First-principles data

## CdMn$_{2}$O$_{4}$ (cadmium manganite) in No. 141
r2SCAN results
net moment: 0.00 μB/atom

## Ba8Zr7TiO24 in Pm-3m
r2SCAN0 results
net moment: 0.00 μB/atom